Simulation summary

LAK on r2SCAN geometries run on a-InGaZnO₄ obtained at a quenching rate of 3 K ps⁻¹, O atom (bonded to 1 In, 1 Ga and 2 Zn; to 1 In, 1 Ga and 1 Zn without the defect; 3.80 Å from the defect) at interstitial H (charge +1; as a hydroxyl; nearest metals In at 2.6 Å, Zn at 2.6 Å, In at 2.6 Å, Ga at 2.7 Å and Zn at 2.9 Å) (remark: such values missed their lab check; a learned potential made the glass; includes a lasting rearrangement of the glass; the sign means little, as η is near 1) finished: NQCC C_Q for ¹⁷O = 2.17 MHz